Computed values

## amorphous SiO2 with 4.1 OH per nm², band of the bend of CH bonded to two C and Hf (mixed with the C-C stretch of CH bonded to two C and Hf; the highest in wavenumber of 6 such; 2 modes per cell) at the reacting site after the step O-H* + (O)2Hf(C5H5)(NMe2)* → (O)3Hf(C5H5)* + HNMe2 (earlier: HfCp(NMe2)3 binds at O-H and loses NMe2 as HNMe2, then the grafted group loses NMe2 as HNMe2 to another O-H), 1.5 nm² cell
PBEsol results
remark: not checked against measurements; one small patch, and a learned potential made the glass; the product may have lower forms
infrared intensity (per cell, field normal to the surface): 0.1 km/mol